Calculated properties

Nb5Si3 on Si(001), with segregated Sb by r2SCAN with HSE06 band edges (remark: this method failed its lab check) → Ec − EF at the interface 0.36 eV, EF − Ev at the interface 0.76 eV
ε-Ni3N(10-11) on a cubic GeTe(110) substrate by r2SCAN+rVV10 with HSE06 band edges (remark: this method failed a lab check: a barrier's change between two metals on one substrate) → Ec − EF at the interface 0.38 eV, EF − Ev at the interface -0.10 eV
Ni2In on top of diamond(111) by r2SCAN with HSE06 band edges (remark: this method failed its lab check) → Ec − EF at the interface 3.99 eV, EF − Ev at the interface 1.31 eV
Mo3Si on top of ZnSe(001) by r2SCAN with HSE06 band edges (remark: this method failed a lab check: a barrier's change between two contacts on one III–V crystal; this method failed a lab check: a barrier's change between two nitrides or other such compounds on Si or Ge) → Ec − EF at the interface 1.37 eV, EF − Ev at the interface 0.92 eV
single-layer SnO in contact with Co(10-10) by r2SCAN+rVV10 with HSE06 band edges (remark: the sheet didn't stay whole; this method failed a lab check: a barrier's change between two contacts, against spectra) → Ec − EF at the interface 1.796 eV, EF − Ev at the interface 2.192 eV
single-layer α-In2Se3 (tetrahedral In down) in contact with NbSe2 by r2SCAN+rVV10 with HSE06 band edges (remark: this method failed a lab check: a barrier's change between two contacts, against spectra) → Ec − EF at the interface 1.312 eV, EF − Ev at the interface 0.226 eV
Mo on top of SiGe(110) by r2SCAN with HSE06 band edges → Ec − EF at the interface 0.72 eV, EF − Ev at the interface 0.32 eV
tetragonal ZrSiSe(001) on a hexagonal K3Sb(0001) substrate by r2SCAN+rVV10 with HSE06 band edges (remark: this method failed a lab check: a barrier's change between two metals on one substrate) → Ec − EF at the interface 0.62 eV, EF − Ev at the interface 0.24 eV